{"formula": "gaseous NiH(acac)", "case": "name: (acetylacetonato)hydridonickel", "xc": "G0W0@ωB97X-D3(BJ)//ωB97X-D3(BJ)", "remark": "not checked against measurements", "binding energy of occupied level 37 counted down from the HOMO, degenerate levels counted once [eV]": 24.9, "binding energy of occupied level 38 counted down from the HOMO, degenerate levels counted once [eV]": 31.8}